We ran rev-vdW-DF2 on O2BrF in Cc (remark: doubtful: two programs disagree under rev-vdW-DF2) and found that its hole effective mass mh* harmonically averaged over directions is 1.799 m0. We ran HSE on TiZn2Ag4GeS8 in C2 and found that its calculated smallest valence-to-conduction band gap at the same k-point is 2.592 eV. We ran PET-OMat-S+D3(BJ) (machine-learned potential) on Cd4SeTeS2 in Amm2 (-1.6% biaxial strain in the (100) plane) and found that its strain energy is 3.349 meV per atom and its mean in-plane stress (negative in compression) is -1.186 GPa. We ran r²SCAN on KClF6 in R-3m and found that its mean atomic volume is 14.8 Å³/atom. When Ni4ZrS4 in I-42m is calculated with r²SCAN, the N(E) within ~0.2 eV of EF is 0.850 states/eV per atom, the arithmetic mean of the Voigt and Reuss shear moduli is 22.99 GPa, the modulus of elasticity (Hill average) is 64.40 GPa, the single-crystal elastic constant C11 is 144.6 GPa, the single-crystal elastic constant C12 is 80.64 GPa and the single-crystal elastic constant C13 is 94.84 GPa. When AgAlSeSO8 in C2/m (C2/m order with 100% unlike pairs) is calculated with r²SCAN, the energy relative to the ordered Cm structure is -3.072 meV per atom. When WMoCa6O12 in R-3 (+3% uniaxial deformation along [11-20], cell otherwise fixed) is calculated with r²SCAN0, the calculated smallest valence-to-conduction band gap at the same k-point is 5.086 eV. When Pt5S in C2/m is calculated with HSE, the N(E) within ~0.2 eV of EF is 0.621 states/eV per atom. When Nb2MoAl in P4/mmm is calculated with HSE, the calculated VBM–CBM gap is 0.00 eV. When Ni2BaGe in P6_3/mmc is calculated with GGA-PBEsol, the N(E) within ~0.2 eV of EF is 0.785 states/eV per atom. We ran mBJ on n-decane (C10H22) (at 2 gigapascals) (remark: doubtful) and found that its hole effective mass mh* harmonically averaged over directions is 4.088 m0. We ran HSE on Mg3MoN4 in Pmn21 (+1.5% biaxial strain in the (010) plane) and found that its mean atomic volume is 12.9 Å³/atom. We ran HSE06+D3(BJ) on InHSe in P-1 and found that its calculated VBM–CBM gap is 2.16 eV. We ran HSE on FeNbAs in P-62m (remark: not the ground state; doubtful: it relaxed to a cell whose proportions differ from the given one's by over 8%) and found that its total magnetic moment per atom is 0.88 μB/atom. When MoNb2TaC4 in P-1 (P-1 ordering) is calculated with PET-MAD-S 1.6 (machine-learned potential), the bulk modulus is 261 GPa. We ran mBEEF on TiTaCo3Ir in R3m and found that its total magnetic moment per atom is 0.54 μB/atom. When Au3Mn in Pm-3m is calculated with SCAN+rVV10 (remark: not the ground state), the total magnetic moment per atom is 1.16 μB/atom. When Pt4MgCa2Ge3 in P-4m2 is calculated with MACE-MPA-0 (machine-learned potential), the single-crystal elastic constant C44 is 29.44 GPa, the Voigt-Reuss-Hill Poisson ratio ν_VRH is 0.387, the longitudinal sound velocity vl (polycrystalline) is 3.523 km/s, the isotropic aggregate VS is 1.511 km/s and the elastic-constant Debye temperature TD is 189.6 K. We ran r²SCAN on Zr3TiV2Ge4 in Amm2 and found that its crystal density is 6.918 g cm⁻³, its mean distance to the closest neighbouring atom is 2.590 angstrom, its a is 3.787 angstrom, its unit-cell edge length b is 9.594 angstrom, its lattice constant c is 9.435 angstrom and its average distance from the V site to its 4 nearest neighbors is 2.625 angstrom. We ran r²SCAN on Ru3NbTa in Cmcm and found that its a is 4.490 angstrom, its unit-cell edge length b is 15.53 angstrom, its lattice constant c is 4.492 angstrom, its crystal density is 12.24 g cm⁻³ and its mean distance to the closest neighbouring atom is 2.621 angstrom. We ran SG4 on Ni2AuCuSn4 in P-3m1 and found that its N(E) within ~0.2 eV of EF is 0.418 states/eV per atom. When SrPb4Te5 in R-3m (under biaxial strain of -0.8% in the (0001) plane) is calculated with r²SCAN, the hole effective mass mh* harmonically averaged over directions is 0.189 m0, the strain energy is 0.879 meV per atom and the mean in-plane stress (negative in compression) is -0.483 GPa. We ran r²SCAN on Sn2ZnNiU2 in P-6m2 (under biaxial strain of +3% in the (0001) plane, other dimensions fixed) and found that its total magnetic moment per atom is 1.07 μB/atom. When Pt3TeSe3S2 in Cm (under biaxial strain of -1.5% in the (010) plane) is calculated with DFT-LDA, the N(E) within ~0.2 eV of EF is 0.211 states/eV per atom.